First-principles data

Q: What does DFT (r2SCAN) give for P42/nmc tetragonal HfO2 containing 12.5% indium and 12.5% niobium on the metal sites (stress-free, one quasi-random Hf24In4Nb4O64 cell) (remark: the same calculation in r2SCAN+rVV10 missed its lab check; the tetragonal cell is distorted, and is tetragonal only on average)?
A: The energy relative to the polar Pca21 phase is 45.9 meV per formula unit.